Simulation summary

formula  system  method  remark  result
amorphous SiOₓ with x = 1.5 (modelled as Si44O66)  reaction Si-O + H2O → Si-OH + H-O of one molecule with one Si-O bond, at one 1.6 Å bond picked as typical, with the attacked Si bonded to 4 O, and the leaving O to 2 Si at an angle of 156° to the bond  r2SCAN+rVV10  the glass is a bond-switching model; the attacked bond doesn't fully break; a higher saddle may lie on the way  ZPE of the transition state minus that of the free gas and the empty glass 0.01 eV
a-SiC:H with 42 at.% H (modeled as Si40C44H60)  reaction Si-Si + H2 → Si-H + H-Si of one molecule with one Si-Si bond, at one 2.29 Å bond picked for a low transition state, with the attacked Si bonded to 2 C and 2 Si, and the leaving Si to 1 H, 2 C and 1 Si at angles of 94°, 107° and 116° to the bond  r2SCAN+rVV10  the glass is a bond-switching model; other bonds change too  ZPE of the transition state minus that of the free gas and the empty glass 0.08 eV; ΔZPE of reaction (vs. free molecule + bare glass) 0.17 eV
organosilicate glass (SiCOH) in porous form (methyl:Si = 2:3, cell formula Si27C18O45H54)  reaction Si-CH3 + H2 → Si-H + CH4 of one molecule with one Si-CH3 bond, at one 1.84 Å bond picked for a low transition state, with the attacked Si bonded to 3 O and 1 C, and the leaving C to 3 H and 1 Si at angles of 109°, 111° and 112° to the bond  r2SCAN+rVV10  the glass is a bond-switching model; other bonds change too  ZPE of the transition state minus that of the free gas and the empty glass 0.14 eV
bare α-Al2O3(0001)  reaction MoF6 → MoF5* + F* (dissociative adsorption), 1.37 nm² cell  r2SCAN+rVV10  the saddle covers only part of the step; the saddle may be that of another motion  ZPE contribution to the saddle-point energy relative to the separated reactants 0.03 eV
Al2SiO5 glass  reaction Al-O + HF → Al-F + H-O of one molecule with one Al-O bond, at one 1.8 Å bond picked as typical, with the attacked Al bonded to 4 O, and the leaving O to 1 Si and 2 Al at angles of 92° and 138° to the bond  r2SCAN+rVV10  a learned potential made the glass; other bonds change too; rough, as the saddle's unstable mode wasn't resolved  ZPE of the transition state minus that of the free gas and the empty glass 0.03 eV
amorphous SiBCN with 8 at.% H (Si28B24N54C8H10 model)  reaction B-C + NH3 → B-NH2 + H-C of one molecule with one B-C bond, at one 1.55 Å bond picked as typical, with the attacked B bonded to 2 N and 1 C, and the leaving C to 2 B and 2 Si at angles of 99°, 111° and 118° to the bond  r2SCAN+rVV10  the glass is a bond-switching model; this glass's gap and easiest reactions may be those of defects  ZPE of the transition state minus that of the free gas and the empty glass -0.02 eV; ΔZPE of reaction (vs. free molecule + bare glass) 0.13 eV
amorphous Zr2Al2O7  reaction Al-O + H2O → Al-OH + H-O of one molecule with one Al-O bond, at one 1.82 Å bond picked as typical, with the attacked Al bonded to 5 O, and the leaving O to 1 Al and 2 Zr at angles of 108° and 136° to the bond  r2SCAN+rVV10  a learned potential made the glass; other bonds change too; the attacked bond doesn't fully break; a higher saddle may lie on the way  ZPE of the transition state minus that of the free gas and the empty glass 0.00 eV
amorphous silicon nitride with 20 at.% incorporated H (SiN:H, simulated as Si44N62H26)  reaction Si-N + H2O → Si-OH + H-N of one molecule with one Si-N bond, at one 1.8 Å bond picked as typical, with the attacked Si bonded to 4 N, and the leaving N to 3 Si at angles of 113° and 140° to the bond  r2SCAN+rVV10  the glass is a bond-switching model; the attacked bond doesn't fully break; includes a lasting rearrangement of the glass  ZPE of the transition state minus that of the free gas and the empty glass -0.01 eV; ΔZPE of reaction (vs. free molecule + bare glass) 0.16 eV
amorphous Si3N4  reaction Si-N + NH3 → Si-NH2 + H-N of one molecule with one Si-N bond, at one 1.74 Å bond picked as typical, with the attacked Si bonded to 4 N, and the leaving N to 3 Si at angles of 118° and 124° to the bond  r2SCAN+rVV10  a learned potential made the glass; other bonds change too; the highest of 2 saddles; the attacked bond doesn't fully break; a higher saddle may lie on the way  ZPE of the transition state minus that of the free gas and the empty glass 0.08 eV
SrTiO3 glass  reaction Sr-O + H2O → Sr-OH + H-O of one molecule with one Sr-O bond, at one 2.41 Å bond picked for a low product, with the attacked Sr bonded to 7 O, and the leaving O to 1 Ti and 3 Sr at angles of 98°, 112° and 116° to the bond  r2SCAN+rVV10  a learned potential made the glass; other bonds change too; the attacked bond doesn't fully break  ZPE of the transition state minus that of the free gas and the empty glass 0.02 eV; ΔZPE of reaction (vs. free molecule + bare glass) 0.10 eV
HfO2 glass  reaction Hf-O + H2 → Hf-H + H-O of one molecule with one Hf-O bond, at one 2 Å bond picked as typical, with the attacked Hf bonded to 5 O, and the leaving O to 4 Hf at angles of 102°, 108° and 123° to the bond  r2SCAN+rVV10  a learned potential made the glass; other bonds change too; rough, as the saddle's unstable mode wasn't resolved; the attacked bond doesn't fully break; a higher saddle may lie on the way  ZPE of the transition state minus that of the free gas and the empty glass 0.23 eV
Si4O5N2 glass  reaction Si-N + H2O → Si-OH + H-N of one molecule with one Si-N bond, at one 1.73 Å bond picked as typical, with the attacked Si bonded to 2 O and 2 N, and the leaving N to 3 Si at angles of 107° and 129° to the bond  r2SCAN+rVV10  a learned potential made the glass; the attacked bond doesn't fully break  ZPE of the transition state minus that of the free gas and the empty glass -0.01 eV; ΔZPE of reaction (vs. free molecule + bare glass) 0.14 eV
stepped (000-1) surface of 4H-SiC (bilayer step height), all other surface sites capped by H  reaction SiCl3CH3(g) → SiCl2CH3* + Cl* (dissociative adsorption) at two neighbouring atoms of a step's edge (bare Si and bare Si), 2.62 nm² cell  r2SCAN+rVV10  a structure isn't fully relaxed; its electronic state is in doubt  ZPE contribution to the saddle-point energy relative to the separated reactants -0.01 eV; ΔZPE_ads before reaction 0.01 eV; zero-point vibrational energy (ZPVE) correction to the reaction energy of the product relative to the separated reactants 0.06 eV
silicon (100)-(2×1) with a single chlorine on each dimer atom  etch step (*Ge)2(*SiCl)SiCl + Cl(g) → (*Ge)2SiCl2 + *SiCl• (Cl• breaking the Si-Si dimer bond; Ge in place of two of the site's Si neighbours), 1.18 nm² cell  r2SCAN+rVV10  its electronic state is in doubt; other bonds change too; the etchant has already bound at the start; the saddle may be that of another motion; without the halogen atom's spin-orbit coupling  change in zero-point energy from the separated reactants to the transition state 0.01 eV
Si32P4O74 supercell representing PSG with Si/P = 8  reaction P-O + H2O → P-OH + H-O of one molecule with one P-O bond, at one 1.57 Å bond picked as typical, with the attacked P bonded to 4 O, and the leaving O to 1 P and 1 Si at an angle of 132° to the bond  r2SCAN+rVV10  the glass is a bond-switching model; the highest of 2 saddles; the H passes by way of another atom; a higher saddle may lie on the way  ZPE of the transition state minus that of the free gas and the empty glass 0.01 eV
a-Si:H (10% H, H12Si108 cell)  reaction Si-Si + H2 → Si-H + H-Si of one molecule with one Si-Si bond, at one 2.34 Å bond picked for a low transition state, with the attacked Si bonded to 4 Si, and the leaving Si to 4 Si at angles of 93°, 104° and 139° to the bond  r2SCAN+rVV10  a learned potential made the glass; other bonds change too; some cells of the glass have a lower form; the highest of 3 saddles; rough, as the saddle's unstable mode wasn't resolved  ZPE of the transition state minus that of the free gas and the empty glass 0.03 eV
amorphous InGaZnO4 surface bearing 6.9 OH groups per nm²  reaction O-H* + Hf(NMe2)4 → O-Hf(NMe2)3* + HNMe2 (first ligand exchange), 1.16 nm² cell  r2SCAN+rVV10  one patch of a glass that a learned potential made  ZPE contribution to the saddle-point energy relative to the separated reactants -0.03 eV; ΔE_ZPE of the overall reaction, from separated reactants to separated products 0.04 eV
(001) facet of CuCl2  ligand transfer Cl* + Zn(C2H5)2 → C2H5* + ZnCl(C2H5), which hands C2H5 to a top Cu atom (originally bonded to 4 Cl), 1.67 nm² cell  r2SCAN+rVV10  a lower magnetic state may exist  change in zero-point energy from the separated reactants to the transition state -0.04 eV
GeO2 glass  reaction Ge-O + HF → Ge-F + H-O of one molecule with one Ge-O bond, at one 1.76 Å bond picked as typical, with the attacked Ge bonded to O at 1.75, O at 1.76, O at 1.77 and O at 1.77 Å, and the leaving O to 2 Ge at an angle of 126° to the bond  r2SCAN+rVV10  a learned potential made the glass; the attacked bond doesn't fully break  ZPE of the transition state minus that of the free gas and the empty glass 0.00 eV; ΔZPE of reaction (vs. free molecule + bare glass) 0.10 eV
hydrogenated amorphous silicon carbonitride (a-SiCN:H, 21 at.% H, Si46N32C26H28 cell)  reaction Si-C + NH3 → Si-NH2 + H-C of one molecule with one Si-C bond, at one 1.96 Å bond picked for a low transition state, with the attacked Si bonded to 1 H and 3 C, and the leaving C to 4 Si at angles of 87°, 99° and 117° to the bond  r2SCAN+rVV10  the glass is a bond-switching model; other bonds change too; this glass's gap and easiest reactions may be those of defects; the highest of 2 saddles; rough, as the saddle's unstable mode wasn't resolved  ZPE of the transition state minus that of the free gas and the empty glass 0.13 eV
OH-covered Cu2O(100) (5.6 bridging OH per nm²), a model for native Cu oxide  reaction C4H10O3P* + H2O → BuPO3H2 + OH* at a full inhibitor layer of butylphosphonic acid (bound by BuPO3H2 + OH* → PC4H10O3* + H2O; 5.6 per nm²), 1.43 nm² cell  r2SCAN+rVV10  -  ZPE correction to ETS (reference: separated reactants) 0.05 eV
Zn2SiO4 glass  reaction Si-O + H2O → Si-OH + H-O of one molecule with one Si-O bond, at one 1.66 Å bond picked as typical, with the attacked Si bonded to 4 O, and the leaving O to 2 Si and 1 Zn at angles of 120° and 121° to the bond  r2SCAN+rVV10  a learned potential made the glass; other bonds change too; the highest of 2 saddles; rough, as the saddle's unstable mode wasn't resolved; includes a lasting rearrangement of the glass  ZPE of the transition state minus that of the free gas and the empty glass 0.11 eV
amorphous TiO2  reaction Ti-O + H2O → Ti-OH + H-O of one molecule with one Ti-O bond, at one 1.77 Å bond picked as typical, with the attacked Ti bonded to 6 O, and the leaving O to 2 Ti at an angle of 155° to the bond  r2SCAN+rVV10  a learned potential made the glass; other bonds change too; rough, as the saddle's unstable mode wasn't resolved; the attacked bond doesn't fully break  ZPE of the transition state minus that of the free gas and the empty glass 0.09 eV
amorphous SiO2 with one OH group to six Si (modelled as Si36O75H6)  reaction Si-O + HCl → Si-Cl + H-O of one molecule with one Si-O bond, at one 1.59 Å bond picked as typical, with the attacked Si bonded to 4 O, and the leaving O to 2 Si at an angle of 172° to the bond  r2SCAN+rVV10  the glass is a bond-switching model; the attacked bond doesn't fully break  ZPE of the transition state minus that of the free gas and the empty glass 0.13 eV; ΔZPE of reaction (vs. free molecule + bare glass) 0.15 eV